Cu2AlGaS4 (space group I-4), neutral Cu vacancy defect (site 2 of 2), 32-atom host supercell, chemical potentials taken from the elemental phases | DFT (PBE) | E_form 0.77 eV
KNa5S6 (space group Amm2), neutral Na-on-S antisite (site 1 of 2), 36-atom supercell | revPBE | calculated largest eigenvalue gap in the neighborhood of the Fermi level 0.671 eV | calculated gap between the highest occupied and lowest unoccupied levels 0.000 eV